Within r2SCAN+U, Cr2Ge2O7 (space group C2/m, #12) is found to have a shear modulus of 69.0 GPa, a Young's modulus of 183 GPa, a Poisson ratio of 0.33, a density of 4.78 g/cm³, a hydrostatic bulk modulus of 174 GPa and a universal anisotropy index of 0.53.